HgTe6 (space group C2), temperature: 300 / r2SCAN+rVV10 / highest principal lattice thermal conductivity (LTC) at room temperature from an r2SCAN phonon BTE calculation 1.01 W/mK / lattice contribution to the thermal conductivity at room temperature (directional average, single isotope per element, r2SCAN + BTE) 0.78 W/mK / four-phonon scattering rate of heat-carrying phonons normalized to their total rate at room temperature (Boltzmann equation, r2SCAN functional) 15.7 % / phonon mean free path at 50% cumulative lattice thermal conductivity at room temperature (BTE, r2SCAN) 21.8 nm / lattice thermal conductivity along the a axis at room temperature from the Boltzmann transport equation with r2SCAN 0.60 W/mK / lattice thermal conductivity along the b axis at room temperature (BTE, r2SCAN) 0.73 W/mK
Be2SnGeP4 (space group I-4), temperature: 300 / r2SCAN / highest principal lattice thermal conductivity (LTC) at room temperature from an r2SCAN phonon BTE calculation 41.52 W/mK / lattice contribution to the thermal conductivity at room temperature (directional average, single isotope per element, r2SCAN + BTE) 47.15 W/mK / four-phonon scattering rate of heat-carrying phonons normalized to their total rate at room temperature (Boltzmann equation, r2SCAN functional) 5.2 % / phonon mean free path at 50% cumulative lattice thermal conductivity at room temperature (BTE, r2SCAN) 420.1 nm / lattice thermal conductivity along the a axis at room temperature from the Boltzmann transport equation with r2SCAN 41.52 W/mK / lattice thermal conductivity along the b axis at room temperature (BTE, r2SCAN) 41.52 W/mK